Formula	Space group	Case	Method	Remark	Result
rutile GeO2	#136	In on the Ge site (In_Ge)	DD-RSH-CAM	a further charge may be stable; this method missed its lab check	maximum stable charge state 1 e
C on Si's site with added H near the interface of nitrided SiO2 on the polar faces of 4H-SiC	-	3.2 Å inside 4H-SiC at interface 1 with nitrided SiO2 (Si face, (0001))	HISS	one site in one model; shallow levels aren't counted; the passivant doesn't stay bonded at the defect	most stable defect charge state at the valence-band edge of 4H-SiC 1 e; equilibrium defect charge with EF aligned to the bottom of the conduction band of 4H-SiC -1 e
non-crystalline Al2O3 layer over a non-crystalline In3GaZn2O8 underlayer	-	O atom (bonded to 2 Al at 1.77 to 1.87 Å and 1 In at 2.16 Å; 2.4 Å from the defect's centre; 0.6 Å into the amorphous Al2O3 from the interface) at an O vacancy (charge 0; 0.4 Å into the amorphous Al2O3 from the interface) in a stack	r2SCAN ΔSCF on HSE06 geometries	atoms' shifts narrowly missed their lab check; one small model of the interface	XPS binding-energy shift of O 1s from the same atom's defect-free value -0.05 eV
hydroxylated monoclinic HfO2(-111), with 2.3 terminal OH, 2.3 bridging OH and 2.3 H2O per nm²	-	C atom (bonded to 2 C and N) of intact adsorbed aniline, coverage 0.76 per nm²	PBEsol ΔSCF on r2SCAN+rVV10 geometries	not checked against measurements	shift in carbon 1s binding energy from that of carbon bonded to nitrogen and 2 carbon atoms in aniline vapour -0.36 eV
Ni	#225	ledge along [010] on the (100)-oriented surface, no reconstruction, monolayer-high, from the (501) vicinal surface with 8.7 Å wide terraces	r2SCAN+rVV10 on rescaled PBEsol geometries	such dipoles came out smaller than the few measured ones	step dipole per period along the edge (positive values lower the work function) 0.240 D
beta-Ga2O3	#12	Hf on the Ga site paired with N on the O site (Hf_Ga–N_O), q = 0, sites: O (4 Ga at 1.87–2.07 Å) and Ga (6 O at 1.94–2.07 Å)	DFT (r2SCAN)	such values missed their lab check, which had only other elements	initial-state Ga 2p core-level binding energy shift relative to the pristine crystal for an atom 2.3 Å from the defect center -0.16 eV; initial-state Ga 2p core-level binding energy shift relative to the pristine crystal for an atom 2.4 Å from the defect center -0.18 eV; initial-state Ga 2p core-level binding energy shift relative to the pristine crystal for an atom 2.6 Å from the defect center -0.39 eV
a free-standing (100) film of 7 cation layers cut from rock salt (Fm-3m) MgO	-	3×3 cell, bare, doped with 1 Be for Mg per 79 Å² cell, dopants in the second cation layer	r2SCAN on r2SCAN+rVV10 geometries	the same calculation in r2SCAN+rVV10 missed its lab check	E(Be at site) − E(Be at mid-film), negative if favorable -0.078 eV per Be
zinc blende Si0.5Ge0.5	-	B on the Si site paired with a Si vacancy (B_Si–V_Si), alloy with ordered site occupancy, spin-only moment 0 μ_B at charge state +1, 1 μ_B at charge state 0	DD-r2SCAN + one-dimensional multiphonon theory with HSE06 coupling	the same atoms are lower as another defect; the carrier changes its orbital on the way; such values missed their lab check badly, and real capture can be far faster	direct multiphonon-emission cross section for valence-band hole capture at 300 K, q = 0 2.3e-14 cm²